First-principles data

Within N12, an I substitutional on S in ordered HgS0.4Te0.6 in I-4m2 (1 out of 10) (remark: doubtful: it includes the strain energy of another functional's geometry) is found to have a substitution energy of -0.4 eV.
A Mn substitutional on vanadium in α-O5V2 (1 out of 8) was studied in r2SCAN, where its substitution energy equals 3.9 eV.
Hf substituting for Ta in 2H-TaSe2 in P63/mmc (1 in 8) was studied in HSE06+D3(BJ), where its substitution energy equals -1.1 eV.
Within PBEsol, Ge substituting for Ga in ScIrGa in Pnma (1 in 8) is found to have a substitution energy of -0.2 eV.
Within r2SCAN, V substituting for Ta in Ca2Ta2O7 in C2/m (1 in 6) is found to have a substitution energy of 1.6 eV.
Within PBEsol, a N substitutional on C in C2GeInMo4 in P-6m2 (1 out of 8) is found to have a substitution energy of -0.2 eV.
An As substitutional on Se in ordered Mg0.75Cd0.25Se in P-43m (1 out of 16) was studied in optB88-vdW (remark: doubtful: it includes the strain energy of another functional's geometry), where its substitution energy equals 2.8 eV.
P substituting for As in BaNbNiAs2 in I-4m2 (1 in 10) was studied in PET-OMat-S (machine-learned potential), where its substitution energy equals -0.4 eV.
Within OFR2, a S substitutional on O (site 3 of 4) in hexagonal GaO3Y in P63cm (1 out of 18) (remark: doubtful: it includes the strain energy of another functional's geometry) is found to have a substitution energy of 3.5 eV.
A Hf substitutional on Nb (next to 3 C and 3 N) in CMoN2Nb2 in P3m1 (1 out of 8) was studied in r²SCAN-L (remark: doubtful: it includes the strain energy of another functional's geometry), where its substitution energy equals -0.1 eV.
Ga substituting for Mg in BaMgCu2 in R-3m (1 in 8) was studied in r2SCAN, where its substitution energy equals -0.7 eV.
A Mn substitutional on Mg in Ge2MgRu2 in I4/mmm (1 out of 5) was studied in SevenNet-0 (machine-learned potential), where its substitution energy equals 1.6 eV.
Br substituting for Te in Co2AuTe4 in I41/amd (1 in 16) was studied in HSE06, where its substitution energy equals 0.1 eV.
Within r²SCAN+SOC, a Cd substitutional on In in In2Se in P63/mmc (1 out of 16) is found to have a substitution energy of -0.1 eV.
Sn substituting for Bi in MgCu4Bi in F-43m (1 in 4) was studied in PBEsol (remark: doubtful), where its substitution energy equals -0.7 eV.
Sb substituting for Te (site 1 of 2) in Cu2HgSiSTe3 in Cm (1 in 12) was studied in PBEsol, where its substitution energy equals 0.7 eV.
Within r2SCAN, an O substitutional on N (next to 5 Al and 1 Ga) in Al2GaN3 in P4/nmm (1 out of 24) is found to have a substitution energy of -1.0 eV.
Within LDA, Te substituting for Se (site 3 of 3) in TiSe3 in P21/m (1 in 24) (remark: doubtful: it includes the strain energy of another functional's geometry) is found to have a substitution energy of 0.7 eV.
Within r²SCAN+D4, a Cl substitutional on Br in As7BrCuPS7 in P21/c (1 out of 4) is found to have a substitution energy of -0.3 eV.
Co substituting for Pt in PtAl5 in I4/mcm (1 in 4) was studied in LDA (remark: doubtful: it includes the strain energy of another functional's geometry), where its substitution energy equals 0.9 eV.
A Hf substitutional on Y in La2Mg5Y in C2/m (1 out of 4) was studied in HSE06, where its substitution energy equals 1.3 eV.
A Sn substitutional on Ga (site 3 of 3) in Ga3Y4Zn in Pmm2 (1 out of 12) was studied in HSE06, where its substitution energy equals -0.3 eV.
Within r2SCAN, a La substitutional on Sr (16-fold site) in P2Pd5Sr2 in P4/mmm (1 out of 8) is found to have a substitution energy of -1.0 eV.
A Ge substitutional on Sb in La3Sb in Pm-3m (1 out of 8) was studied in PET-OMAD-S (machine-learned potential), where its substitution energy equals 0.9 eV.
A Sc substitutional on Zn in gahnite (Al2O4Zn) (1 out of 8) was studied in AM05 (remark: doubtful: it includes the strain energy of another functional's geometry), where its substitution energy equals -1.2 eV.
A Sb substitutional on Bi in BiGa3 in P4mm (1 out of 8) was studied in PBEsol, where its substitution energy equals -0.1 eV.
Within r2SCAN, a Cl substitutional on As in SC16 AsGa (1 out of 16) is found to have a substitution energy of 0.4 eV.
A Te substitutional on Po in Al2HgPo4 in I-4 (1 out of 20) was studied in r2SCAN, where its substitution energy equals -0.4 eV.
A Te substitutional on In in 3R-AgInO2 (1 out of 7) was studied in PBEsol, where its substitution energy equals 2.9 eV.
Within HSE06, Ga substituting for Pb (6-fold site) in Pb2STe in Pmc21 (1 in 16) is found to have a substitution energy of 0.6 eV.
Ir substituting for Ca in scheelite-type CaMoO4 in I41/a (1 in 8) was studied in HSE06, where its substitution energy equals 10.1 eV.
A C substitutional on As (next to 4 In) in ordered In0.75Ga0.25P0.25As0.75 in P1 (1 out of 12) was studied in PBEsol, where its substitution energy equals 2.8 eV.